* orthorhombic CMo₂ (space group Pbcn, no. 60), Au_C, element-rich limits at μ_i = μ_i(pure element) or where a vacancy formation energy reaches zero, other compounds neglected: optB86b-vdW on r2SCAN geometries (remark: not checked against measurements) heat of solution of bulk gold at the Mo-rich limit 6.15 eV, heat of solution of bulk gold at the C-rich limit 6.71 eV
* hexagonal AlCV₂ (space group P6₃/mmc, no. 194), Re_V: DFT (r2SCAN) (remark: not checked against measurements) defect formation energy of dissolved Re, chemical potentials fixed by bulk Re and bulk V 1.02 eV
* W2C (space group P-31m), Mn on C's site, the lowest of the inequivalent sites, rich limits set by the pure elements or spontaneous vacancies, ignoring other compounds: optB86b-vdW on r2SCAN geometries (remark: not checked against measurements) heat of solution of bulk manganese at the W-rich limit 3.30 eV, heat of solution of bulk manganese at the C-rich limit 3.46 eV
* cubic AlNi₃ (space group Pm-3m, no. 221), I at a vacancy trap on the Ni sublattice, I with 11 Ni and 1 Al neighbors, one Al leaving its site to form the antisite Al_Ni, incl. vacancy formation, μ_I from HI consumed and H₂ released, μ_Ni from pure Ni: RPBE on rescaled r2SCAN geometries (remark: not checked against measurements; run without spin, though r2SCAN would give the crystal moments) E_sol (no ZPE) 3.11 eV, dissolution energy with r2SCAN zero-point correction 3.13 eV
* hexagonal NbSi₂ (space group P6₂22, no. 180), Li_Nb, element-rich limits at μ_i = μ_i(pure element) or where a vacancy formation energy reaches zero, other compounds neglected: PBEsol on r2SCAN geometries (remark: not checked against measurements) heat of solution of bulk lithium at the Nb-rich limit 2.51 eV, heat of solution of bulk lithium at the Si-rich limit 0.53 eV
* hexagonal NV (space group P-6m2, no. 187), Si_V: PBEsol on r2SCAN geometries (remark: not checked against measurements) defect formation energy of dissolved Si, chemical potentials fixed by bulk Si and bulk V 3.55 eV
* Ti interstitial in hydrogenated amorphous silicon nitride (a-SiN:H, 20 at.% H), charge q = +2, E_F − E_VBM = E_g/2, mean of the per-cell minimum-energy sites: HSE06 on r2SCAN geometries (remark: not checked against measurements; the glass is a bond-switching model) dissolution energy with respect to a free Ti atom -3.78 eV
* Ta2N (space group P-31m), Na on Ta's site: PBEsol on r2SCAN geometries (remark: not checked against measurements) defect formation energy of dissolved Na, chemical potentials fixed by bulk Na and bulk Ta 2.58 eV
* amorphous MgAl2O4, one Ar atom, at one cell's lowest site, centred 2.15 Å from the nearest atom of the undisturbed glass, closest contact Ar to O 2.59 Å: r2SCAN on r2SCAN+rVV10 geometries (remark: not checked against measurements; a learned potential made the glass; bonds of the glass change) ΔE_sol (free gas → dissolved state, negative if exothermic) 2.27 eV
* Ta (space group Im-3m), interstitial B, most stable site, B next to 6 Ta, B taken from α-rhombohedral B: PBEsol on rescaled r2SCAN geometries (remark: the same calculation in r2SCAN missed its lab check on heats of solution) E_sol (no ZPE) 0.21 eV
* orthorhombic Si₂Zr (space group Cmcm, no. 63), Hf_Zr, element-rich limits at μ_i = μ_i(pure element) or where a vacancy formation energy reaches zero, other compounds neglected: PBEsol on r2SCAN geometries (remark: not checked against measurements) heat of solution of bulk hafnium at the Zr-rich limit 0.29 eV, heat of solution of bulk hafnium at the Si-rich limit -1.99 eV
* a-TiSi₂O₆, one NH3 molecule, lowest-energy site in one cell, centered 2.26 Å from the nearest atom of the pristine glass, shortest contact H–O 1.79 Å: rev-vdW-DF2 on r2SCAN+rVV10 geometries (remark: not checked against measurements; a learned potential made the glass; bonds of the glass change) ΔE_sol (free gas → dissolved state, negative if exothermic) -1.44 eV
* TaN (space group P-6m2), Ir on N's site: optB86b-vdW on r2SCAN geometries (remark: not checked against measurements) solution energy of Ir relative to bulk Ir and N₂ 10.26 eV
* added lanthanum atom in amorphous SiOₓ at x = 1.75, charge q = +1, E_F − E_VBM = E_g/2, mean of the per-cell minimum-energy sites: HSE06 on r2SCAN geometries (remark: not checked against measurements; the glass is a bond-switching model) dissolution energy with respect to a free La atom -4.66 eV
* TiAlN2 (space group I41/amd), B trapped at a vacancy of Al, B next to 3 N, one Ti atom moved from its own site to a site of Al, including the vacancy's formation, B taken from B2H6 with release of H2, removed Al referred to the pure element: DFT (r2SCAN) (remark: not checked against measurements) E_sol (no ZPE) 2.80 eV, ZPE-corrected solution energy 2.50 eV
* cubic AlSc (space group Pm$\bar{3}$m), Na-for-Sc substitution, chemical potentials bounded by the elemental phases or spontaneous vacancy formation, competing compounds not considered: RPBE on r2SCAN geometries (remark: not checked against measurements) heat of solution of bulk sodium at the Sc-rich limit 1.47 eV, heat of solution of bulk sodium at the Al-rich limit 0.61 eV